gaseous C2F5Cl (name: chloropentafluoroethane) was studied in ωB97X-D3(BJ), where its Hirshfeld charge on each F atom equals -0.07 e, its Hirshfeld q_min(C) equals 0.13 e, its highest net charge on an individual carbon atom from Hirshfeld population analysis equals 0.19 e and its charge on the Cl atom from Hirshfeld population analysis (HPA) equals 0.00 e.